Calculated properties

lanthanum aluminum zirconium hafnium oxide glass (Al/(La+Al+Zr+Hf) = 0.15, Zr/(La+Al+Zr+Hf) = 0.1, Hf/(La+Al+Zr+Hf) = 0.05) | r2SCAN+rVV10 (remark: a learned potential made the glass) | density 6.016 g/cm3 | elastic modulus (E) 88.8 GPa | mean cationic coordination number ⟨CN⟩ 6.20 | mean bond length 2.350 Å | formation energy E_f -3.65 eV atom⁻¹
SiAlYON glass (20.6 at.% Si, 12.5 at.% Al, 7.3 at.% Y, 37.6 at.% O and 22.1 at.% N) | hybrid DFT (HSE06) (remark: a learned potential made the glass) | calculated band gap including tail states 4.51 eV
ITZO glass (Zn:In:Sn = 56:23:21) | r2SCAN+rVV10 (remark: a learned potential made the glass) | density 6.289 g/cm3 | elastic modulus (E) 108 GPa | mean cationic coordination number ⟨CN⟩ 4.91 | mean bond length 2.057 Å | formation energy E_f -1.67 eV atom⁻¹
zinc tin silicon gallium oxide glass (Sn/(Zn+Sn+Si+Ga) = 0.23, Si/(Zn+Sn+Si+Ga) = 0.17, Ga/(Zn+Sn+Si+Ga) = 0.14) | r2SCAN with HSE06's shift (remark: a learned potential made the glass) | real part of the refractive index at 633 nm 1.887